{"compound": "Pb2Lu(1 0 0) slab", "space_group": "I4/mmm, tetragonal", "system": "11.5 Å thick film", "method": "r²SCAN+SOC", "surface energy [J/m2]": 0.69}
{"compound": "Tl2RbF7(1 0 0) slab", "space_group": "Cmmm, orthorhombic", "system": "10.3 Å thick film", "method": "hybrid DFT (HSE06)", "electron affinity [eV]": 5.87}
{"compound": "cubic perovskite NbBaO3", "system": "Gd atom occupying a Nb lattice site, sublattice concentration 1/7", "method": "DFT (r2SCAN)", "density of states within about 0.4 eV of the Fermi level [states/eV per atom]": 0.225, "spin polarisation near the Fermi level [%]": -0.09, "net spin moment of the cell [μB]": 6.96, "largest spin moment on one atom [μB]": 6.884}
{"compound": "Ni6CoFe", "space_group": "Fm-3m, cubic", "method": "PBEsol+DMFT", "largest lasting moment of a d shell in the paramagnet [μB]": 2.696, "largest instantaneous moment of a d shell [μB]": 2.885}
{"compound": "wolframite-type TaScO4", "method": "hybrid DFT (HSE06)", "volume [Å³/atom]": 11.6}
{"compound": "CuAuSr2", "space_group": "P2_1/m, monoclinic", "method": "DFT (PBEsol)", "lowest optical phonon at the zone centre (negative if imaginary) [cm⁻¹]": 47.63}
{"compound": "SnInMg2Sr(1 0 0) slab", "space_group": "I4mm, tetragonal", "system": "9.3 Å thick film", "method": "DFT (PBEsol)", "remark": "doubtful: the k-mesh, or the interpolation on it, may be too coarse", "work function [eV]": 3.53}
{"compound": "ZnBeS2", "space_group": "I-42d, tetragonal", "method": "hybrid DFT (HSE06)", "calculated widest gap near the Fermi level [eV]": 4.159, "calculated gap between filled and empty levels [eV]": 4.159}
{"compound": "Fe2ErSi2", "space_group": "I4/mmm, tetragonal", "method": "HISS", "magnetic moment [μB/atom]": 1.03}
{"compound": "BiSc2La2Sb", "space_group": "I4mm, tetragonal", "method": "DFT (r2SCAN)", "volume [Å³/atom]": 29.5}
{"compound": "Sc4As2SeS", "space_group": "P2/m", "system": "Cl substituting for S, 1 in 4", "method": "HISS", "density of states within about 0.4 eV of the Fermi level [states/eV per atom]": 0.333}
{"compound": "Ra2TeF2(1 0 1) slab", "space_group": "I4/mmm, tetragonal", "system": "8.5 Å thick film", "method": "hybrid DFT (HSE06)", "electron affinity [eV]": 0.83}
{"compound": "SnRu5Ti4(1 1 0) slab", "space_group": "P4/mmm, tetragonal", "system": "6.5 Å thick film", "method": "DFT (r2SCAN)", "work function [eV]": 4.63}
{"compound": "AlLiP2S6", "system": "Pb atom occupying a P lattice site in a sheet, sublattice concentration 1/8", "method": "optB88-vdW", "ionization potential [eV]": 6.13}
{"compound": "TaHf2SSe5", "system": "neutral S antisite on the Se site (site 2 of 5) in a sheet, calculated in a cell of 27 atoms", "method": "DFT-LDA", "remark": "doubtful", "density of states within about 0.4 eV of the Fermi level [states/eV per atom]": 0.394}
{"compound": "GaCs6BAs4", "space_group": "C2, monoclinic", "method": "DFT (PBEsol)", "shear modulus (Hill average) [GPa]": 3.92, "Young's modulus (Hill average) [GPa]": 10.72, "highest zone-centre vibration of the computed cell [cm⁻¹]": 963.8, "energy of mixing from Cs3BAs2 and Cs3GaAs2 in the C2/c structure [meV/atom]": 8.314, "Poisson's ratio (Hill average)": 0.366, "longitudinal speed of sound in a polycrystal [km/s]": 2.150}
{"compound": "L12 Rh3Ta", "space_group": "Pm-3m, cubic", "system": "Li atom occupying a Rh lattice site, sublattice concentration 1/24", "method": "DFT (r2SCAN)", "density of states within about 0.4 eV of the Fermi level [states/eV per atom]": 0.587}
{"compound": "Zr3AlCN", "space_group": "P-3m1", "system": "Ta substituting for Zr (next to 3 C), 1 in 18", "method": "DFT (r2SCAN)", "lattice constant a [Å]": 3.280, "lattice constant c [Å]": 19.67, "mean distance from the doped site to its 3 nearest neighbours [Å]": 2.138, "change in volume per atom [%]": -1.220}
{"compound": "GaZn2PN4", "space_group": "Pmn2_1, orthorhombic", "method": "PET-OMAD-S+D3(BJ) (machine-learned potential)", "volume [Å³/atom]": 10.4}
{"compound": "VCuK2Se4(1 0 0) slab", "space_group": "Fddd, orthorhombic", "system": "4.2 Å thick film", "method": "hybrid DFT (HSE06)", "calculated band gap [eV]": 1.38}
{"compound": "ordered Ta1.5Nb1.5W2Mo2", "space_group": "Cmmm, orthorhombic", "method": "HISS", "density of states within about 0.4 eV of the Fermi level [states/eV per atom]": 0.531}
{"compound": "BaAg4Sb2", "space_group": "P42/mnm", "method": "PET-OMAD-S (machine-learned potential)", "volume [Å³/atom]": 23.3}
{"compound": "PbIn2CaCl6", "space_group": "R3, rhombohedral", "system": "neutral Xe at an interstitial site, 30-atom cell, chemical potentials of the pure elements", "method": "DFT (PBEsol)", "formation energy [eV]": 0.58}
{"compound": "IrZr3", "space_group": "Pm-3n, cubic", "method": "hybrid DFT (HSE06)", "remark": "doubtful: it includes the strain energy of another functional's geometry", "formation energy [eV/atom]": -0.48}
{"compound": "MgRh2Zn2", "space_group": "P4/mbm", "method": "r²SCAN+SOC", "volume [Å³/atom]": 14.5}
{"compound": "CdSrRaSb2(0 1 0) slab", "space_group": "Cmc2_1, orthorhombic", "system": "9.4 Å thick film", "method": "DFT (r2SCAN)", "electron affinity [eV]": 1.79}
{"compound": "Ga6Y6Se2S", "space_group": "C2/m, monoclinic", "method": "PET-MAD-S 1.6 (machine-learned potential)", "transverse speed of sound in a polycrystal [km/s]": 2.836, "elastic Debye temperature [K]": 334.2}
{"compound": "ordered MgSb0.5As1.5", "space_group": "Cmc2_1, orthorhombic", "method": "DFT (PBEsol)", "onset of strong absorption (10 per μm) [eV]": 1.220, "reflectance at 589 nm [%]": 32.86, "refractive index at 589 nm": 3.230, "extinction coefficient at 589 nm": 1.163, "refractive index at 193 nm": 1.331, "extinction coefficient at 193 nm": 2.327}
{"compound": "Si7CGe6", "space_group": "R3, rhombohedral", "system": "Ga atom occupying a Si lattice site (site 2 of 3), sublattice concentration 1/14", "method": "DFT (r2SCAN)", "lattice constant a [Å]": 10.02, "lattice constant c [Å]": 9.325, "mean distance from the doped site to its nearest neighbour [Å]": 2.087, "change in volume per atom [%]": 0.676}
{"compound": "CuLuO3", "space_group": "Pnma, orthorhombic", "method": "MACE-MPA-0 (machine-learned potential)", "shear modulus (Hill average) [GPa]": 42.14, "Young's modulus (Hill average) [GPa]": 111.1, "Poisson's ratio (Hill average)": 0.319, "longitudinal speed of sound in a polycrystal [km/s]": 4.289, "transverse speed of sound in a polycrystal [km/s]": 2.212, "elastic Debye temperature [K]": 331.1}
{"compound": "CsTe2O6", "space_group": "Fd-3m, cubic", "system": "neutral Cs vacancy, 36-atom cell, chemical potentials of the pure elements", "method": "mBEEF", "remark": "doubtful: it includes the strain energy of another functional's geometry", "formation energy [eV]": 3.97}
{"compound": "ZnBeSi2P4", "space_group": "I-4, tetragonal", "method": "TPSSh", "calculated widest gap near the Fermi level [eV]": 1.891, "calculated gap between filled and empty levels [eV]": 1.891}